Formula	Case	Method	Remark	O 1s core-level binding energy shift relative to the O average in the defect-free film [eV]
low-density amorphous InGaZnO4 (5.24 g/cm³)	O atom (neighbours Ga at 1.79 Å (which has 4 O), Zn at 2.08 Å (4 O), In at 2.21 Å (6 O), In at 2.28 Å (5 O); 2.61 Å from the defect) at interstitial H (charge -1; as H on metal; nearest metals In at 1.8 Å, Zn at 2.0 Å, Zn at 2.4 Å, Zn at 2.5 Å and In at 3.2 Å)	HSE06 ΔSCF on r2SCAN geometries	not checked against measurements; a learned potential made the glass; usually not the lowest form at this charge; without the cell's charged background, about 0.2 eV higher per unit of positive charge	-0.24